Calculated properties

According to DFT (PBE), monoclinic AlN₃ScY [C2/m] (ε_[001] = +2.4%, uniaxial) has a lattice constant a of 10.53 Å, a lattice constant b of 3.191 Å, a lattice constant c of 9.278 Å, a density of 4.774 g/cm³, a mean distance to the nearest neighbour of 2.156 Å and a shortest distance from Y to its first shell of neighbours of 2.309 Å.
At the DFT (PBEsol) level, orthorhombic C₂Cd₂Mo [Imm2] shows a lattice constant a of 3.056 Å, a lattice constant b of 8.141 Å, a lattice constant c of 7.251 Å, a density of 6.348 g/cm³ and a mean distance to the nearest neighbour of 2.142 Å.
According to DFT (PBE), monoclinic GaIn₃P₄ [Cm] has a lattice constant a of 15.32 Å, a lattice constant b of 4.123 Å, a lattice constant c of 7.149 Å, a density of 4.469 g/cm³, a mean distance to the nearest neighbour of 2.485 Å and a β of the conventional cell of 117.7 °.
According to DFT (PBE), orthorhombic BaO₆SrZr₂ [Imm2] (ε_[001] = +1.2%, uniaxial) has a lattice constant a of 5.905 Å, a lattice constant b of 8.317 Å, a lattice constant c of 6.006 Å, a density of 5.668 g/cm³, a mean distance to the nearest neighbour of 2.221 Å and a shortest distance from Ba to its first shell of neighbours of 2.704 Å.
According to DFT-LDA, low quartz (O₂Si) (under 3 GPa) has a lattice constant a of 4.748 Å, a lattice constant c of 5.288 Å, a density of 2.900 g/cm³, a mean distance to the nearest neighbour of 1.610 Å, a shortest distance from O to its first shell of neighbours of 1.610 Å and a longest distance from O to its first shell of neighbours of 1.618 Å. Experiment gives O2Si (alpha quartz, P3121) at ambient pressure a = 4.913, c = 5.405 Å (298 K, X-ray powder diffraction). Experiment gives O2Si (α-quartz (low quartz), P3121) at ambient pressure a density of 2.65 g/cm³.
At the DFT (PBEsol) level, VNbO4 [P21] (+1% uniaxial strain along [100]) shows a lattice constant a of 5.582 Å, a lattice constant b of 4.670 Å, a lattice constant c of 5.558 Å, a density of 5.311 g/cm³, a mean distance to the nearest neighbour of 1.978 Å and a shortest distance from Nb to its first shell of neighbours of 1.983 Å.
At the DFT (PBE) level, δ2-MoN shows a lattice constant a of 2.858 Å, a lattice constant c of 5.678 Å, a density of 9.089 g/cm³, a mean distance to the nearest neighbour of 2.177 Å, a shortest distance from N to its first shell of neighbours of 2.177 Å and a longest distance from N to its first shell of neighbours of 2.177 Å. In the lab, MoN (phase not stated) shows a density of 9180 kg/m³.
At the DFT (PBEsol) level, trigonal GaInNSb [P3m1] shows a lattice constant a of 3.875 Å, a lattice constant c of 6.588 Å, a density of 6.208 g/cm³, a mean distance to the nearest neighbour of 2.183 Å, a shortest distance from Ga to its first shell of neighbours of 1.933 Å and a longest distance from Ga to its first shell of neighbours of 1.933 Å.
At the DFT (PBEsol) level, monoclinic AsGaIn₄P₄ [Cm] ((001) plane strained biaxially by -1%) shows a lattice constant a of 21.23 Å, a lattice constant b of 4.077 Å, a lattice constant c of 5.881 Å, a density of 4.931 g/cm³, a mean distance to the nearest neighbour of 2.473 Å and a shortest distance from As to its first shell of neighbours of 2.588 Å.
At the DFT (PBE) level, monoclinic Al₃InN₈Sc₄ [C2/m] shows a lattice constant a of 13.68 Å, a lattice constant b of 3.078 Å, a lattice constant c of 10.30 Å, a density of 4.780 g/cm³, a mean distance to the nearest neighbour of 2.129 Å and a β of the conventional cell of 128.6 °.
At the DFT (r2SCAN) level, orthorhombic IrNiSi₂ [Pmn2₁] shows a lattice constant a of 3.449 Å, a lattice constant b of 5.230 Å, a lattice constant c of 5.889 Å, a density of 9.601 g/cm³, a mean distance to the nearest neighbour of 2.351 Å and a shortest distance from Ir to its first shell of neighbours of 2.345 Å.
According to rev-vdW-DF2, tetragonal Pb₂SSe [P4/nmm] (relaxed from P4/nmm) has a lattice constant a of 4.290 Å, a lattice constant c of 12.16 Å, a density of 7.800 g/cm³, a mean distance to the nearest neighbour of 2.989 Å and a shortest distance from Pb to another atom of 2.962 Å.